DFT results

LiNi2Ga intermetallic in I4/mmm, (112) surface plane, spin-unpolarized | r2SCAN meta-GGA | specific surface energy: 1.43 J/m²
SrCoRuO5 (strontium cobalt ruthenium oxide) in C2/c, (110) surface plane | r2SCAN meta-GGA | specific surface energy: 0.95 J/m²
Y2InGaGe in Pmc21, (011) surface | r2SCAN meta-GGA | specific surface energy: 1.12 J/m²
Mg15Si (magnesium silicide) in P-6m2, (0001) surface plane | r2SCAN meta-GGA | specific surface energy: 0.57 J/m²
cubic antiperovskite Ni3CuN, (210) surface plane | r2SCAN meta-GGA | specific surface energy: 2.03 J/m²
ordered CuGa0.5Al0.5Te2 in I-4, (101) surface plane | r²SCAN+rVV10 | specific surface energy: 0.55 J/m²
Cd3 Se1 Te2 in I-4m2, (001) surface plane | r²SCAN+rVV10 (remark: may be polar) | specific surface energy: 1.32 J/m²
LaMg8Al4 in I4/mmm, (101) surface | r2SCAN meta-GGA | specific surface energy: 0.81 J/m²
B1 K3 P2 in C2/c, (110) surface plane | r2SCAN meta-GGA | specific surface energy: 0.27 J/m²
K2 Mg3 P4 Si1 in C222, (010) surface plane | r2SCAN meta-GGA | specific surface energy: 0.28 J/m²
rocksalt BaPo, (100) surface plane | r²SCAN+rVV10 | specific surface energy: 0.36 J/m²
Pt3Be2 intermetallic in P-3m1, (10-10) surface plane | r2SCAN meta-GGA | specific surface energy: 2.18 J/m²
CuAu-I Ga0.5Al0.5As, (100) surface plane | r2SCAN meta-GGA | specific surface energy: 0.79 J/m²
A15 Mo3Si in Pm-3n, (100) surface plane | r2SCAN meta-GGA | specific surface energy: 2.78 J/m²
LaCu3Al2 intermetallic in Cmmm, (010) surface plane | r2SCAN meta-GGA | specific surface energy: 1.38 J/m²
CoZr15O32 in P1, (100) surface | r2SCAN meta-GGA | specific surface energy: 1.34 J/m²
MgHf3N (magnesium hafnium nitride) in Cmcm, (001) surface plane | r2SCAN meta-GGA | specific surface energy: 1.66 J/m²
Y3Ni intermetallic in Pnma, (010) surface plane | r2SCAN meta-GGA | specific surface energy: 1.08 J/m²
Ni5B2 (nickel boride) in C2/c, (31-1) surface plane, spin-unpolarized | RPBE | specific surface energy: 2.16 J/m²
ordered Li2Mg0.5Hg0.5 in P-3m1, (10-11) surface plane | r2SCAN meta-GGA | specific surface energy: 0.61 J/m²
Ni6InSi (nickel indium silicide) in P4/mmm, (113) surface plane, spin-unpolarized | DFT-LDA | specific surface energy: 2.11 J/m²
NaCl-type LuBi, (100) surface plane | r2SCAN meta-GGA | specific surface energy: 0.55 J/m²
Ti3Ni2 intermetallic in Pmmm, (011) surface plane, spin-unpolarized | r2SCAN meta-GGA | specific surface energy: 2.26 J/m²
AgMnBr4 in P21/c, (102) surface | r²SCAN+rVV10 | specific surface energy: 0.28 J/m²
Cu2Ga2TeSe3 in C2, (210) surface | r²SCAN+rVV10 | specific surface energy: 0.58 J/m²
Cs2ZnSnTe4 (cesium zinc tin telluride) in I-42m, (110) surface plane | r2SCAN meta-GGA | specific surface energy: 0.15 J/m²
ScPdSn intermetallic in P-62c, (10-10) surface plane | r2SCAN meta-GGA | specific surface energy: 1.27 J/m²
LiScGeO4 in Pnma, (010) surface | r2SCAN meta-GGA | specific surface energy: 1.06 J/m²
AgRuTe4 in P2/m, (100) surface | r2SCAN meta-GGA | specific surface energy: 0.38 J/m²
Hg2I3Br in Cm, (11-1) surface | r²SCAN+rVV10 | specific surface energy: 0.15 J/m²
Ag3BeTe4 in I-42m, (213) surface | r2SCAN meta-GGA (remark: perhaps lowered by a distortion) | specific surface energy: 0.23 J/m²
HoTl intermetallic in Pm-3m, (110) surface plane | r2SCAN meta-GGA | specific surface energy: 0.84 J/m²